Calculated properties

## ZnFe₃ in P6₃/mmc
r2SCAN meta-GGA results
crystallographic density Dx: 7.92 g/cm³
E_coh per atom: 3.82 eV per atom
density of states at the Fermi level: 0.663 per eV per atom